Simulation summary

In2CuMnS4 (Pmm2) was studied in PBEsol+DMFT, where its maximum long-time d-shell magnetic moment in the paramagnetic phase equals 3.908 μ_B and its largest equal-time local magnetic moment of any d shell equals 3.972 μ_B.